compound & functional & nearest surface Rh distance from adsorbate C [Å] & longest C-C bond length in the adsorbate [Å] \\
\hline
CH₃CH₂CHC adsorbed on the Rh (100) facet & rev-vdW-DF2 & 2.10 & 1.53 \\